F interstitial at the coincidence-lattice interface between tetragonal-phase MoSi2(110) and Ru(0001), one solute per 1.24 nm² of interface, lattice-matched at 7:19 surface cells with a 4.2° twist, mismatch strain of 1.6% and 1.3% taken up by Ru / r2SCAN (remark: not checked against measurements; an idealized interface, with no sites tried inside the Ru; the conductor would break within itself first) / free-surface segregation energy from an interstitial site in bulk MoSi2 (negative if bound) (solute on the Ru fracture surface): -5.57 eV
Ir(acac)(CO)2* → Ir(acac)(CO)* + CO* step on iridium (211) bearing 4.4 Al per nm², 1.82 nm² cell, acac: acetylacetonate / optB88-vdW//rev-vdW-DF2 (remark: the same calculation in rev-vdW-DF2 missed its lab check on clean surfaces' barriers; an adsorbed state may be short-lived; only an estimate, as no saddle converged) / barrier height from the adsorbed reactant to the transition state: 1.05 eV
Al [Fm-3m, cubic], Br in an interstitial position (Br_i), Br at its preferred site, with 4 Al in its coordination shell / r2SCAN / q_Bader(Br): -1.40 e / V_Bader(Br): 22.0 Å³
the reaction MoF6* → MoF5* + F* on Si-terminated Mo3Si(110) precovered with 5.2 I per nm², 1.35 nm² cell / harmonic transition-state theory on r²SCAN+rVV10//rev-vdW-DF2 (remark: the same calculation in rev-vdW-DF2 missed its lab check on clean surfaces' barriers; any barrier to entering the layer is left out; may be too fast, as any rise to the separated fragments isn't counted) / log10 of the reactive sticking probability at 300 °C, assuming no blocking by the layer: 0.0
α-quartz GeO2 [P3_121, trigonal], Mg-for-Ge substitution (MgGe), total magnetic moment 0 μB for q = 0 and 1 μB for q = -1, metastable configuration at q = 0 / DD-r²SCAN (remark: it has rearranged away from the named sites) / ΔQ (0/-1): 12.29 amu^½ Å / maximum atomic displacement between charge states 0 and -1: 0.91 angstrom
Ge, Ga–N defect pair (GaGe–NGe), at the measured lattice, charge -1, spin 1/2, about C3v symmetry, nucleus: Ge with 4 Ge at 2.45 to 2.48 Å, 4.21 Å from the atom with the most spin, mean of 6 alike / HSE06 (remark: the cell is far too small for this state; sensitive to the k-mesh; rough, as it's sensitive to the k-mesh; the isotropic part lacks core polarization) / isotropic ⁷³Ge hyperfine constant: -20.7 MHz / b(⁷³Ge) (hyperfine tensor with A∥ = a + 2b): -0.61 MHz
C [Fd-3m], Be on C's site next to Mg on C's site, charge 0, spin 1, about C3v symmetry, nucleus: C with 4 C at 1.51 to 1.55 Å, 1.51 Å from the atom with the most spin, mean of 6 alike / r²SCAN on HSE06 geometries / Voronoi spin population of the atom: 0.010 electrons
reaction TiCpCl3* → Ti(cyclo[CCHCHCHCH])Cl3* + H* on Si/Ti-terminated C54-TiSi2(131) (axes a < b < c) / r²SCAN+rVV10//rev-vdW-DF2 (remark: this method puts whole depositions too far uphill; an adsorbate's ring lies on the surface, and has nearly left its metal; close to its periodic image, so may depend on the cell's size) / ΔE of reaction with adsorbates at infinite separation: -0.06 eV
clean (110) surface of molybdenum, band of the C-H stretch of CH bonded to two C and two Mo (4 modes per cell) at the reacting site after the step RuCp2 → Ru(C5H5)* + C5H5*, 1.1 nm² supercell / rev-vdW-DF2 (remark: the product may have lower forms) / mean length of the bonds involved in the stretch: 1.095 angstrom
Ga–O cleavage reaction Ga(OH)2(H2O)–OSi(OH)3 + H2O2 in water (gallium silicate cluster model, O–O bond unbroken), explicit solvation by 3 further H2O, 1 mol dm⁻³ etchant, mechanism in which the metal first coordinates the new ligand / ωB97M-V/SMD//B3LYP-D4 (remark: this method missed its lab check; includes the metal's uptake of water; the metal may hold too few waters; forms with a further bridge, which can be much lower, were left out) / Gibbs free energy of the reactant complex relative to the separated reactants at 25 °C: -8.5 kJ mol⁻¹ / G(TS1) − G(separated reactants) for Ga–O formation at 25 °C: 10.8 kJ mol⁻¹ / G_rel of the 1st intermediate (intact bond, new metal-bound group other than H2O, T = 25 °C, referenced to separated reactants): 2.4 kJ mol⁻¹ / Gibbs free energy change from the isolated reactants to the second transition state (involving 2 H transfers) at 25 °C: 18.1 kJ mol⁻¹ / Gibbs energy of the 2nd intermediate with respect to the infinitely separated reactants at 25 °C (bond retained, new group other than water coordinated to the metal): -0.8 kJ mol⁻¹ / G(TS3, 2 H transfers) − ΣG(isolated reactants) at 25 °C: 30.7 kJ mol⁻¹
NH2-terminated α-cristobalite SiO2(101) (4.9 NH2/nm²), surface Si atom (bonded to 3 O, and to O of the adsorbate; 1.6 Å below the adsorbate-free surface's top heavy atom) beside reacted O3 (split into H2NO (with NH2 from the slab, with no bond to the surface) and O2 (on Si)), surface coverage 0.61 nm⁻² / r²SCAN ΔSCF on r²SCAN+rVV10 geometries (remark: its lab check passed, but had no case like this; one of several forms of this termination; the surface is metastable, as it has a lower form; other products may be lower) / Si 2p3/2 core ionization energy (relative to the vacuum level of the surface with no adsorbate, calibrated using one experimental peak): 107.09 eV / XPS chemical shift of Si 2p3/2 from the substrate component: 0.07 eV / initial-state part of BE(Si 2p3/2) − BE(substrate Si 2p3/2): 0.15 eV / relaxation contribution to the Si 2p3/2 chemical shift with respect to the substrate peak: -0.08 eV
V2N [P-31m, trigonal], O_i diffusion, highest-D direction, (001) in-plane / PBEsol + harmonic transition-state theory on rescaled r²SCAN geometries and vibrations (remark: not checked against measurements; one saddle of the network is mostly a move of host atoms, with an assumed prefactor) / log10 of the diffusion coefficient in m²/s at 100 °C: -30.4 / log10 of the diffusion coefficient in m²/s at 400 °C: -19.9 / log10 of the diffusion coefficient in m²/s at 800 °C: -15.1 / diffusion Ea (local Arrhenius slope, 400 °C): 1.73 eV / log₁₀[D₀/(m² s⁻¹)] at 400 °C: -6.9
clean Si0.5Ge0.5(100) p(2x2) slab with tilted dimers, recoil ejection of Si from the surface, kick along the outward normal to the Si atom, which has 3 Si-Ge and 1 Si-Si bonds to the surface and lies 1.55 Å below the highest atom, 1.22 nm² cell at 0 K / r2SCAN (remark: Bader's method divides the host's own bonds unreliably) / atoms-in-molecules (AIM) charge on the kicked Si before the impulse: 0.24 e / mean Bader charge on the bonded Ge neighbors before the kick: -0.14 e / mean Bader charge on the bonded Si neighbors before the kick: -0.15 e
perovskite SrHfO3 with 2 Sn for Hf in 8 formula units, one quasi-random cell, stress-free, space group P21/m / r²SCAN+rVV10 (remark: not checked against measurements) / Sn-site ECoN: 6 / maximum displacement of tin atoms from their ideal sites: 0.00 angstrom / mean hafnium–ligand distance: 2.074 angstrom / minimum Hf bond distance d_min: 2.070 angstrom / Hf-site ECoN: 6 / maximum displacement of hafnium atoms from their ideal sites: 0.00 angstrom
RhH(CO)4(ads) → RhH(CO)3(ads) + CO(ads) on H-covered Rh(111), initial H coverage 9.9 atoms nm⁻², 1.01 nm² surface supercell / optB88-vdW//rev-vdW-DF2 (remark: the same calculation in rev-vdW-DF2 missed its lab check on clean surfaces' barriers; an adsorbed state may be short-lived; it may split as it lands) / barrier height from the adsorbed reactant to the transition state: 0.00 eV
PtAl2 [Fm-3m, cubic], fluorite structure, hydrostatically compressed to 4 GPa then sheared on (001) along [110], all other stresses relaxed, zero strain and stress at the pressurized state / RPBE / Cauchy shear stress τ under 1.4% shear deformation: 0.63 GPa / Cauchy shear stress τ under 3.5% shear deformation: 1.48 GPa / Cauchy shear stress τ under 7% shear deformation: 3.00 GPa
clean (110) surface of tantalum, surface Ta atom (bonded to 2 H and 10 Ta; level with the adsorbate-free surface's top heavy atom; one of 2 alike) beside reacted SiH3(NiPr2) (split into C6H14NSi (on Ta) and 3 × H (on Ta)), surface coverage 0.81 nm⁻² / RPBE ΔSCF on r²SCAN+rVV10 geometries (remark: its lab check passed, but had no case like this; other products may be lower) / Ta 4f7/2 BE (vs. EF, one-point calibration to experiment): 22.03 eV / XPS chemical shift of Ta 4f7/2 from the substrate component: 0.46 eV
isolated slab with 6 metal-atom layers built from bulk antipolar Pbca Hf0.5Zr0.5O2 in the (100) orientation, indexing cell 10.0 × 5.2 × 5.1 Å, alternate-plane Hf/Zr order, adsorbate per face: 1 O as peroxide per 27 Å² / r²SCAN on r²SCAN+rVV10 geometries (remark: not checked against measurements) / surface energy (mean of both faces, relative to the crystal and free O2 at 0 K): 2.04 J m⁻² / relative energy ΔE taking the bulk m-phase (P21/c) and isolated O2 at 0 K as zero: 602.9 meV per cation / E(parent bulk) − E(monoclinic P21/c bulk): 40.9 meV per cation / magnitude of the vacuum potential step across the slab: 0.00 eV
Ru(NH2)F4 + NH3 → Ru(NH2)2F3 + HF (gas-phase protonolysis) / transition-state theory with Eckart tunneling on PBE0-D3(BJ)//ωB97X-D3(BJ) (remark: the same calculation in ωB97M-V missed its lab check on rates; overstated, as the saddle lies below the reactants) / log₁₀[k∞(100 °C)/(cm³ molec⁻¹ s⁻¹)]: -9.4 / log₁₀[k∞(200 °C)/(cm³ molec⁻¹ s⁻¹)]: -10.0 / log₁₀[k∞(300 °C)/(cm³ molec⁻¹ s⁻¹)]: -10.6 / log₁₀[k∞(400 °C)/(cm³ molec⁻¹ s⁻¹)]: -11.0
second transition state in the aqueous cleavage of the Ti-N bond of TiF3-NHTi(OH)3 (a cluster model of the oxidised surface of a nitride of Ti) by HF with H3O⁺, 3 further explicit waters, etchant at 1 mol/L, its parts already together, a path on which the metal first binds the new group; at this point: H transfer / B3LYP-D4/C-PCM / length of the Ti–N bond to the leaving group: 2.200 angstrom / magnitude of the imaginary vibrational frequency: 126 1/cm
the reaction Ni(CH2CHCH2)2* → Ni(CH2CHCH2)(CH2CHCH)* + H* on Si-terminated NiSi2(111) precovered with 5.2 CH2CHCH2 per nm², 1.15 nm² cell / optB88-vdW//rev-vdW-DF2 (remark: the same calculation in rev-vdW-DF2 missed its lab check on clean surfaces' barriers; the layer has a lower arrangement that the search missed; the layer rearranges into a higher form than its reference, and a lower one may exist; the search may have missed a lower arrangement of the layer; it binds differently on the clean surface) / coverage-induced shift of the transition-state energy from its clean-surface value, both relative to the gas phase: 2.69 eV
hydrogen interstitial (H_i) in amorphous In-Ge oxide with In:Ge = 5:1, q = +1, hydroxyl site: O coordinated by In (2.15 Å), In (2.26 Å), In (2.49 Å), next O 1.8 Å away from H / r2SCAN (remark: a learned potential made the glass; this method's wavenumbers just missed their lab check) / harmonic O–H stretch wavenumber: 3137 1/cm / O-H bond length: 0.997 angstrom / Bader atomic charge of H: 0.61 e
MgZnSe2 [P-4m2], interstitial Cl, an ordered alloy / HSE06 / nearest-neighbour Cl–Mg distance, charge state -1: 2.35 angstrom
ZnInGaO4 [R3m, rhombohedral], Hf-for-Ga substitution (HfGa), ordered model, q = +1, n_def = 1×10²⁰ cm⁻³, without phonon-carrier scattering / r²SCAN + T-matrix and Boltzmann transport (remark: this method missed its lab check on dopants that give free carriers; the defect's scattering is probably a little low; the real, disordered material conducts heat much less well) / average phonon-defect scattering rate at 1.5 THz: 2.9 ns⁻¹
ZnSe, H in an interstitial position (H_i), charge state +1 / PBEsol (remark: its small supercell probably lowers the symmetry) / d(H–Se) to the closest Se atom: 1.50 angstrom / d(H–Zn) to the closest Zn atom: 2.03 angstrom / d(H–Zn) for the 2nd–4th nearest Zn atoms: 3.16 angstrom / d(H–Se) for the 2nd–4th nearest Se atoms: 3.21 angstrom
gaseous WSCl, name: chlorosulfidotungsten / binary-encounter-Bethe (BEB) theory on G0W0 levels//ωB97X-D3(BJ) (remark: not checked against measurements) / σ_ion (total, electron impact, 10 eV): 0.162 Å² / σ_ion (total, electron impact, 12 eV): 1.07 Å² / σ_ion (total, electron impact, 15 eV): 3.31 Å² / σ_ion (total, electron impact, 20 eV): 6.57 Å² / σ_ion (total, electron impact, 30 eV): 10.4 Å² / σ_ion (total, electron impact, 50 eV): 12.9 Å²
Ni deposition on the (111) face of Ni via thermal ALD half-cycles of Ni(acac)2 and H2O2, doses: 10 Pa for 2 s then 100 Pa for 10 s, with 5 s purges, acac: acetylacetonate / a mean-field microkinetic model on rev-vdW-DF2 (worse than guessing on published processes) (remark: this model missed its lab check; may miss an oxide, with no Hubbard U; the model has no sink for the precursor's carbon, so any that stays limits growth; self-limited growth) / net Ni atom uptake per ALD cycle at 200 °C: 1.1 atoms/nm² / net Ni atom uptake per ALD cycle at 300 °C: 1.8 atoms/nm² / net Ni atom uptake per ALD cycle at 400 °C: 2.6 atoms/nm²
oxygen vacancy in amorphous Sn–Zn–O (Sn:Zn = 1:1) / HISS (remark: a learned potential made the glass; leaves out levels buried in the valence band; some of its traps are shallow in r2SCAN, and may ionise in a larger cell) / site-to-site spread (SD) of the occupied defect Kohn-Sham eigenvalue, charge state 0: 0.57 eV
HfO2 [Pca21], La on Hf's site next to Zr on Hf's site, charge 0, spin 1/2, about C1 symmetry, nucleus: Hf with 7 O at 2.03 to 2.26 Å, 4.01 Å from the atom with the most spin / HSE06 (remark: a lower, rearranged state exists; the electron may be partly the host's own; the isotropic part lacks core polarization) / ¹⁷⁷Hf HFC principal value Aii (lowest in magnitude): 8.25 MHz / ¹⁷⁷Hf principal hyperfine coupling constant (middle by magnitude): 8.47 MHz / principal component of A(¹⁷⁷Hf) with the largest absolute value: 23.4 MHz
zincblende ZnO with 41.7% Ca cation substitution, zero pressure, one Zn28Ca20O48 SQS / r²SCAN+rVV10 / cell volume normalized per cation site: 27.38 Å³
tetragonal SrTiO3 [I4/mcm, tetragonal], Re-for-Ti substitution (ReTi), M_tot = 0 μ_B at q = +3, M_tot = 1 μ_B at q = +2 / HSE06 (remark: depends on the cell's size; may include a distortion of the host itself; such values missed their lab check) / full width at half maximum of the emission band at 0 K for hole capture at charge +2: 0.56 eV
Nb(CH3)3Cl2(ads) → Nb(CH2)(CH3)2Cl2(ads) + H(ads) on NbSi2(10-12) (Si termination, I precoverage 5.2 nm⁻²), 1.53 nm² surface supercell / rev-vdW-DF2 (remark: this method missed its lab check on clean surfaces' barriers) / barrier height from the adsorbed reactant to the transition state: 1.30 eV / transition-state energy referenced to the vapor-phase reactant: 0.65 eV